Simulation summary

compound	symmetry	case	method	mean radial shift ⟨Δr⟩ of the defect's first neighbours (negative if inward) [angstrom]	largest displacement magnitude among host-lattice atoms [angstrom]
MoW6Ta	P2/m	neutral tantalum vacancy defect, supercell of 32 atoms	GGA-PBEsol	-0.053	0.106
AlNi2Ti2P	R3m	neutral titanium vacancy defect (4-fold site), supercell of 24 atoms	GGA-PBE	-0.028	0.061